First-principles data

Task: estimate the r²SCAN result for Nd2RhGe6 [Amm2].
Answer: volume per atom 21.1 Å³ per atom

Task: estimate the VASP (PBE, initial state) result for the F–Si–O–Si–OCH3 dimer configuration under +2% strain.
Answer: O 1s binding energy shift -0.44 eV, shift in 2p binding energy of the Si atom on the left 1.10 eV and ΔEB(Si 2p) of the right atom 0.71 eV

Task: estimate the DFT code (LDA) result for Ge in Si(001) at +1% strain under I at Δμ = −0.3 eV.
Answer: surface energy γ 0.455 J m⁻², mean surface stress ⟨f⟩ -0.0841 N/m, distance from a phase boundary 0.87 eV and energy of segregation -0.0331 eV

Task: estimate the r²SCAN result for Cs2Pd3Hg4Tl [R-3m].
Answer: mass density 8.94 g/cc, energy relative to competing phases -15 meV/atom, crystal binding energy relative to isolated atoms 2.05 eV per atom and density of states at the Fermi energy 0.32 per eV per atom

Q: What does HSE06+D3 give for Cd2GeS4 [I-42m]?
A: The net magnetization is 0.00 Bohr magnetons per atom.

Q: What does r²SCAN give for AcInGe(101) [I41md]?
A: The surface formation energy is 0.74 J m⁻².

Task: estimate the r²SCAN+rVV10 result for Y2O2BrCl [P4mm].
Answer: net magnetization 0.00 Bohr magnetons per atom

Task: estimate the r²SCAN+rVV10 result for LaRhSb(010) [Pnma].
Answer: work function Φ 3.52 eV

Q: What does HSE (33% exact exchange) defect and phase energies in mass action give for GaAs, doped with 10^19.4 cm⁻³ Be, grown at 950 °C with anion share 0.5?
A: The log10 of the solubility limit in cm⁻³ is 20.22 and the dopant supersaturation is -0.411 eV.

Q: What does r²SCAN+rVV10 give for BaPbSnF6 [Cmcm]?
A: The net magnetization is 0.00 Bohr magnetons per atom.

Q: What does r²SCAN give for AlRh3Te6 [R-3]?
A: The mass density is 7.80 g/cc, the crystal binding energy relative to isolated atoms is 3.80 eV per atom and the density of states at the Fermi energy is 0.355 per eV per atom.

Q: What does the study of a defect (r²SCAN, against HSE06's band edges) give for interstitial H (H_i) in wurtzite BP [P63mc]?
A: The mid-gap defect formation energy in the most favourable chemical-potential limit is 3.35 eV.